{"formula": "Pca2₁ ZrO2", "case": "film orientation (101), biaxial strain ε = -1%", "xc": "r²SCAN+rVV10", "mean polar displacement of the anions from their fluorite sites [Å]": 0.297}